BaSr2Fe2SnO9 in P-3m1
functional: PBEsol+DMFT
largest local d moment surviving at long times in the paramagnet: 3.827 μB
maximum short-time (τ = 0) d-shell moment: 3.981 μB